Calculated properties

| Compound | Case | Method | Remark | Result |
|---|---|---|---|---|
| non-crystalline In–Ga–Zn oxide with [In]:[Ga]:[Zn] = 5:1:3 | O atom (of a hydroxyl; neighbours In at 2.09 Å (which has 6 O), In at 2.15 Å (6 O); H at 1.002 Å; 1.0 Å from the defect) at interstitial H (charge +1; as a hydroxyl; nearest metals In at 2.5 Å, In at 2.5 Å, In at 3.0 Å, In at 3.0 Å and In at 3.0 Å) | r2SCAN | not checked against measurements; a learned potential made the glass; without the cell's charged background, about 0.2 eV higher per unit of positive charge; with the core hole its sign may differ | initial-state O 1s binding-energy shift (relative to its element's mean in the defect-free film) 0.16 eV; initial-state O 1s binding-energy shift (relative to the same atom without the defect) 0.38 eV |
| amorphous SiO2 with a surface OH density of 4.1 nm⁻² | band of the umbrella of CH3 bonded to Si (3 modes per cell) at the reacting site after the step O-H* + SiMe3Cl → O-SiMe3* + HCl, 1.5 nm² cell | r2SCAN+rVV10 | such values missed their lab check in r2SCAN+rVV10; one small patch, and a learned potential made the glass; the product may have lower forms | harmonic wavenumber (intensity-weighted mean) 1267 cm-1; harmonic wavenumber with D in place of H 1008 cm-1 |
| Ca-doped rock-salt MgO (1 Ca replacing Mg in 16 formula units) | stress-free, space group Im-3m, pseudocubic axes a ≤ b ≤ c, single domain at 0 K and fixed strain | PBEsol | not checked against measurements; r2SCAN+rVV10 misses the rise in permittivity seen in real (Be,Mg)O films | permittivity between fields of ±1 MV/cm (along c) 11.1; polarization induced by 1 MV/cm (along c) 0.89 μC/cm²; energy density stored at 1 MV/cm (along c) 0.45 J/cm³ |
| V segregant at the coincidence interface between Cu(111) and β-Si3N4(0001) | one solute atom per 0.50 nm², matched at 9:1 surface cells, rotated by 0°, Si3N4 strained by -0.3% and -0.3% | r2SCAN | not checked against measurements; an idealized interface, with no sites tried inside the Si3N4; the fracture surfaces are metastable; the conductor would break within itself first | free-surface segregation energy from a substitutional site in bulk Cu (negative if bound) (solute on the Cu fracture surface) 0.01 eV |